Task: estimate the transition-state theory on ωB97M(2)//PBE0-D3(BJ) result for the gas-phase reaction Ni(MeCp)2 + HF → Ni(MeCp)F + MeCpH (remark: not checked against measurements; far from the other functionals; the barrier from the reactants' complex may be much higher).
Answer: lg(k′/s⁻¹) at 200 °C and 100 Pa coreactant partial pressure, pseudo-first-order -7.5, lg(k′/s⁻¹) at 300 °C and 100 Pa coreactant partial pressure, pseudo-first-order -5.7 and lg(k′/s⁻¹) at 400 °C and 100 Pa coreactant partial pressure, pseudo-first-order -4.4

Q: What does RPBE//rev-vdW-DF2 give for the elementary step Al(CH₃CH(CH₂)CH₃)F₂* ⟶ AlF₂* + CH₃CH(CH₂)CH₃* on Al/Co-terminated CoAl(110) (remark: this method puts whole depositions too far uphill)?
A: The energy change of the surface reaction, each species adsorbed on its own is -0.10 eV.

Q: What does PBE0-D3(BJ)//ωB97X-D3(BJ) give for the gas-phase dissociative electron attachment e⁻ + ZrCl3(dmp) → ZrCl2(dmp) + Cl⁻ (dmp: 3-dimethylaminopropyl) (remark: not checked against measurements)?
A: The Eth (thermochemical, 0 K) is 1.32 eV.

Task: estimate the r2SCAN result for a defect of charge +2 consisting of holes self-trapped as a peroxide in an amorphous oxide of indium, gallium and zinc in the atomic ratio 3:1:2 (charge +2, as a peroxide ion, with O bonded to In at 2.17 Å, In at 2.22 Å, and O bonded to Ga at 1.91 Å, Zn at 2.04 Å) (remark: a learned potential made the glass; the holes would rather be in the valence band).
Answer: O–O bond distance 1.489 Å, highest local vibrational mode frequency of the defect (harmonic, frozen host) 866 cm-1 and Bader charge averaged over those O atoms -0.71 e

Task: estimate the r²SCAN+rVV10 result for a substrate-free HfO₂ film with a thickness of 8 cation layers, cut parallel to the (110) plane of the polar Pca21 crystal (polar axis along c, 3 H₂O adsorbed on each surface per 36 Å² cell) (remark: this method missed its lab check).
Answer: E_surf (mean of both faces, relative to the crystal and free H2O at 0 K) -0.32 J m-2 and adsorption energy per H₂O relative to the bare film (negative if favorable) -1.816 eV

Q: What does PBEsol give for the band of the Al-Cl stretch of Cl bonded to Al (one mode per cell) at the reacting site after the step MoOCl4 → MoOCl3* + Cl* on Al(111) (clean) (cell covering 1.1 square nanometres) (remark: such values missed their lab check in r2SCAN+rVV10; the product may have lower forms)?
A: The harmonic vibrational frequency is 408 cm-1.

Task: estimate the PBEsol ΔSCF on r²SCAN+rVV10 geometries result for a C atom (in C3H10N, which has no bond to the surface; bonded to 2 H, N and C) of reacted HNEtMe (turned into C3H10N (with H from the slab, with no bond to the surface)) on amorphous SiO2 with 4.1 OH per nm² (coverage 0.69 per nm²) (remark: its lab check passed, but had no case like this; one small patch, and a learned potential made the glass; the surface is metastable, as it has a lower form; other products may be lower).
Answer: C 1s binding energy (referenced to the vacuum level of the adsorbate-free surface, calibrated to one measured line) 292.05 eV

Q: What does DLPNO-CCSD(T)/CBS//B3LYP-D4 plus ωB97M-V/SMD solvation give for Si-Si bond cleavage in Si(OH)₃-SiH₃ (a cluster model of silicon) by F⁻ in aqueous solution (associative pathway, 4 additional explicit waters, etchant concentration 1 mol/L) (remark: this method missed its lab check; the change with temperature is unreliable)?
A: The log10 of the per-bond transition state theory rate in s⁻¹ at 80 °C in 1 M etchant is 3.9.

Q: What does HSE06-D3(BJ)//r²SCAN+rVV10 with a ωB97M-V cluster correction give for the reaction Cl* + H* → HCl(g) (recombinative desorption) at the two atoms of one dimer (Si-Cl and Si-H) on H-terminated Si₀.₂₅Ge₀.₇₅(001)-(2×1) apart from the reaction site, pseudomorphically strained to Si (−3.0%) (cell cross-section 2.36 nm² parallel to the surface) (remark: r2SCAN+rVV10 missed its lab check on barriers; no saddle was found; one random arrangement of the alloy)?
A: The Ea is 3.09 eV.

Q: What does DD-PBE0 on HSE06 geometries give for the Cᵢ-Cᵢ complex in Si-I (charge -1, spin 1/2, about Cs symmetry, nucleus: C with 3 Si at 1.77 to 1.81 Å, part of the defect, 2.66 Å from the atom with the most spin)?
A: The ¹³C isotropic hyperfine parameter a_iso is -1.40 MHz, the dipolar ¹³C hyperfine coupling constant T (A∥ = a_iso + 2T) is -0.27 MHz and the spin density integrated over the atom's Voronoi cell is 0.001 electrons.

Task: estimate the r2SCAN result for interstitial H near the interfaces of the HfO₂/SiO₂ stack on Si(001) (1.0 Å into the Si from interface 1, the upper (001) face of Si against SiO2, bonded to 2 Si at charge +1, bonded to 1 Si at charge -1, Fermi level at the VBM of Si, against H2 molecules) (remark: one site in one model; probably a metastable form; its depth differs with its charge; not checked against measurements).
Answer: formation energy (q = -1) 1.66 eV

Q: What does r²SCAN+rVV10//rev-vdW-DF2 give for splitting of CHCHO* into co-products HCO* and CH* on the (0001) face of ruthenium (remark: not checked against measurements)?
A: The energy change of the surface reaction, each species adsorbed on its own is -0.29 eV.

Q: What does transition-state theory on r²SCAN+rVV10 give for the reaction N-H* + HfCp(NMe2)3 → N-Hf(C5H5)(NMe2)2* + HNMe2 (HfCp(NMe2)3 = (cyclopentadienyl)tris(dimethylamido)hafnium) at a full inhibitor layer of trichloro(propyl)silane (bound by Si(nPr)Cl3 + H* → SiC3H7Cl2* + HCl; 2.6 per nm²) on a-Si₃N₄ with an areal density of 4.3 per nm² for NH₂ and 4.3 per nm² for NH (1.16 nm² surface unit cell, gas-phase pressure of 10 Pa) (remark: not checked against measurements; from a constrained structure, not a true saddle; its edge-sharing tetrahedra may be unusually reactive; one patch of a glass that a learned potential made; the slab has a lower form; with estimated vibrations)?
A: The Arrhenius activation energy Ea with the adsorbed state as initial state, T = 250 °C is 3.34 eV, the log10 of the frequency factor for reaction of the adsorbed molecule in s⁻¹ at 250 °C is 11.0, the common logarithm of the forward reaction rate coefficient (per second, from the adsorbed state) at 250 °C is -21.2 and the log10 of the fraction of impinging molecules that react at 250 °C is -33.8.

Q: What does PBEsol on r²SCAN geometries give for V on Al's site at the top of the slip by [001] on (110) in RuAl (Pm-3m) (remark: not checked against measurements; the reference site may not be converged; the straight path's top, though a path that relaxes sideways is lower)?
A: The segregation energy at the site closest to the fault plane (negative = bound) is 0.440 eV and the ΔE_seg (most favorable site near the fault, negative = segregation favored) is -0.006 eV.

Task: estimate the r2SCAN result for hexagonal GaN (#186) (wurtzite-type, sheared along [0001] on (112̄0) with the remaining stresses relaxed to zero).
Answer: volume strain εV under 21% applied shear strain -0.9 %, volume strain εV under 24.5% applied shear strain -1.2 %, volume strain εV under 28% applied shear strain -1.5 % and volume strain εV under 31.5% applied shear strain -1.8 %

Q: What does r2SCAN give for Cu_Ga at the Ga core of the 90° Shockley partial dislocation in cubic GaAs (#216) (Burgers vector 1/6⟨112⟩, line along ⟨110⟩, glide plane (111), core structure: glide set, with the double-period reconstruction, one defect per 16.0 Å of line) (remark: this method missed its lab check in Si)?
A: The Eb to the dislocation (Eb > 0 attractive), EF − E_VBM = 0.21 eV is 1.29 eV and the Eb to the dislocation (Eb > 0 attractive), EF − E_VBM = 0.82 eV is 0.02 eV.